First-principles data

Q: What does DFT (PBEsol) give for CaPt2Ge2 (space group P4/nmm, no. 129) (wavelength: 633, thickness: 10)?
A: The least plasma energy over polarisations is 2.19 eV, the reflectance at 633 nm is 67 %, the plasmonic quality −ε1/ε2 at 633 nm is 0.88, the lightness L* is 81, the redness a* is 1 and the yellowness b* is 20.

Task: estimate the DFT (PBEsol) result for NaPtB (space group Pbam, no. 55) (wavelength: 633, thickness: 10).
Answer: least plasma energy over polarisations 2.97 eV, width of the clear window above the lowest plasmon 0.00 eV, reflectance at 633 nm 15 %, plasmonic quality −ε1/ε2 at 633 nm 0.00, lightness L* 54 and redness a* -2

Q: What does DFT (PBEsol) give for MgPt2In (space group Fm-3m, no. 225) (wavelength: 633, thickness: 10)?
A: The least plasma energy over polarisations is 7.63 eV, the ratio of the second-greatest to the greatest of the three principal plasma energies is 1, the reflectance at 633 nm is 56 %, the plasmonic quality −ε1/ε2 at 633 nm is 0.59, the lightness L* is 75 and the redness a* is 5.

Q: What does r2SCAN meta-GGA give for simple cubic barium bismuth oxide?
A: The least plasma energy over polarisations is 4.06 eV, the share of sunlight that a flat surface absorbs is 51 %, the plasmonic quality −ε1/ε2 at 633 nm is 0.00, the reflectance at 633 nm is 0.0 %, the transmittance of daylight through a film 10 nm thick is 96 % and the contrast of the reflectance between polarisations at 633 nm is 0 points.

Q: What does r2SCAN+rVV10 give for K2Ag3BH4 (space group P3, no. 143)?
A: The least plasma energy over polarisations is 0.50 eV, the share of sunlight that a flat surface absorbs is 37 %, the plasmonic quality −ε1/ε2 at 633 nm is 4.29, the reflectance at 633 nm is 67 %, the transmittance of daylight through a film 10 nm thick is 91 % and the contrast of the reflectance between polarisations at 633 nm is 76 points.

Task: estimate the r2SCAN+rVV10 result for Sr2NbO4 (space group I4/mmm).
Answer: least plasma energy over polarisations 0.28 eV, share of sunlight that a flat surface absorbs 66 %, plasmonic quality −ε1/ε2 at 633 nm 0.00 and reflectance at 633 nm 5 %

Q: What does DFT (PBEsol) give for Nb9C8 (space group P-31m, no. 162) (wavelength: 633, thickness: 10)?
A: The least plasma energy over polarisations is 3.33 eV, the ratio of the second-greatest to the greatest of the three principal plasma energies is 0.83, the reflectance at 633 nm is 59 %, the plasmonic quality −ε1/ε2 at 633 nm is 0.25, the lightness L* is 79 and the redness a* is 1.

Q: What does DFT (PBEsol) give for Pd3Pt5P (space group Cmcm, no. 63) (wavelength: 633, thickness: 10)?
A: The least plasma energy over polarisations is 2.96 eV, the ratio of the second-greatest to the greatest of the three principal plasma energies is 0.95, the reflectance at 633 nm is 69 %, the plasmonic quality −ε1/ε2 at 633 nm is 0.62, the lightness L* is 85 and the redness a* is 1.

Q: What does r2SCAN+rVV10 give for Ca3Pt2AuAs3 (space group P-6m2) (wavelength: 633, thickness: 10)?
A: The least plasma energy over polarisations is 1.02 eV, the reflectance at 633 nm is 38 %, the plasmonic quality −ε1/ε2 at 633 nm is 0.00, the lightness L* is 69, the redness a* is -3 and the yellowness b* is 5.

Q: What does r2SCAN meta-GGA give for Cs3AuHg (space group R3c, no. 161) (wavelength: 633, thickness: 200)?
A: The least plasma energy over polarisations is 1.18 eV, the width of the clear window above the lowest plasmon is 0.00 eV, the reflectance at 633 nm is 34 %, the plasmonic quality −ε1/ε2 at 633 nm is 0.41, the lightness L* is 50 and the redness a* is 19.

Q: What does r2SCAN meta-GGA give for BaPd3Te2 (space group P321, no. 150)?
A: The least plasma energy over polarisations is 2.54 eV.

Q: What does r2SCAN meta-GGA give for YN6 (space group P63/m, no. 176)?
A: The least plasma energy over polarisations is 1.13 eV, the share of sunlight that a flat surface absorbs is 50 %, the plasmonic quality −ε1/ε2 at 800 nm is 0.92, the reflectance at 800 nm is 53 %, the transmittance of daylight through a film 10 nm thick is 51 % and the contrast of the reflectance between polarisations at 800 nm is 10 points.

Q: What does DFT (PBEsol) give for Ca3Au5 (space group P-62m, no. 189) (wavelength: 633, thickness: 10)?
A: The least plasma energy over polarisations is 4.77 eV, the ratio of the second-greatest to the greatest of the three principal plasma energies is 1, the reflectance at 633 nm is 58 %, the plasmonic quality −ε1/ε2 at 633 nm is 0.87, the lightness L* is 81 and the redness a* is -5.

Q: What does r2SCAN+rVV10 give for Li2CaC6P (space group P3m1, no. 156)?
A: The least plasma energy over polarisations is 0.42 eV, the share of sunlight that a flat surface absorbs is 60 %, the plasmonic quality −ε1/ε2 at 633 nm is 0.00 and the reflectance at 633 nm is 16 %.

Q: What does r2SCAN meta-GGA give for TaW2Te6 (space group Cm) (wavelength: 633, thickness: 10)?
A: The least plasma energy over polarisations is 0.42 eV, the width of the clear window above the lowest plasmon is 0.33 eV, the reflectance at 633 nm is 41 %, the plasmonic quality −ε1/ε2 at 633 nm is 0.00, the lightness L* is 72 and the redness a* is -4.

Q: What does r2SCAN+rVV10 give for potassium graphitide (KC8) (space group R3m, no. 160)?
A: The least plasma energy over polarisations is 1.48 eV, the share of sunlight that a flat surface absorbs is 50 %, the plasmonic quality −ε1/ε2 at 633 nm is 2.74 and the reflectance at 633 nm is 57 %.